Calculated properties

monoclinic Sr4Mg2BiP3 (Cm, No. 8) by PBEsol+D3(BJ) (remark: doubtful: it includes the strain energy of another functional's geometry) => energy of mixing from Sr2MgBi2 and Sr2MgP2 in the Cmc21 structure 18.67 meV/atom